Simulation summary

[r2SCAN] Ag4In3 [I4/mmm], no spin: E_form = -0.01 eV atom⁻¹
[r2SCANh] WAl35As18P18 [Pm]: mass per unit volume = 3.24 g/cm3, ΔE vs. competing phases = 57 meV atom⁻¹
[r2SCAN+U+rVV10] cobalt metaphosphate [C2/c, no. 15]: net magnetization = 0.00 μB per atom
[r2SCAN] CuHg2BSe4 [I-4]: E_form = -0.21 eV atom⁻¹